Simulation summary

1. MoSSe in Pm: rev-vdW-DF2 formation enthalpy -0.86 eV per atom